{"formula": "3C-SiC (F-43m) containing 3.0×10²¹ cm⁻³ of substitutional Ga_Si (6.25% of the Si sublattice)", "case": "periodic array of neutral dopants, at the undoped r2SCAN lattice, no spin-orbit coupling", "xc": "r2SCAN meta-GGA", "remark": "not checked against measurements", "hole–dopant scattering potential (rms matrix element × cell volume) for states 1.02 Å⁻¹ apart and 0.17 eV from the band edge [eV Å³]": 55}
{"formula": "clean TiN(100)", "case": "reaction [C4H9O3P]H* + MoO2Cl2 → [C4H9O3P]MoOCl2(OH)* at a full inhibitor layer of butylphosphonic acid (bound by BuPO3H2 → PC4H10O3* + ½ H2; 5.6 per nm²), 1.78 nm² cell", "xc": "optB88-vdW//r2SCAN+rVV10", "remark": "not checked against measurements", "reaction energy from the separated reactants to the adsorbed products [eV]": 2.16}
{"formula": "CH3C(C)C(C)CH2* + O* → CH2C(C)C(C)CH2* + OH* step on the (10-15) surface of Ru", "xc": "optB88-vdW//rev-vdW-DF2", "remark": "the same calculation in rev-vdW-DF2 missed its lab check", "Ea relative to separately adsorbed reactants [eV]": 1.56}
{"formula": "non-crystalline MgSiO3", "case": "reaction Si-O + HF → Si-F + H-O of one molecule with one Si-O bond, at one 1.62 Å bond picked as typical, with the attacked Si bonded to 4 O, and the leaving O to 1 Si and 2 Mg at angles of 98° and 130° to the bond", "xc": "rev-vdW-DF2 on r2SCAN+rVV10 geometries", "remark": "not checked against measurements; a learned potential made the glass; other bonds change too; the search is unsure in glasses with a metal", "ΔE(free molecule + empty glass → pre-reaction complex) [eV]": -1.03}